Simulation summary

| compound | symmetry | method | computed band gap [eV] |
|---|---|---|---|
| Li2B2O5 | P21212, no. 18 | r²SCAN+rVV10 | 3.65 |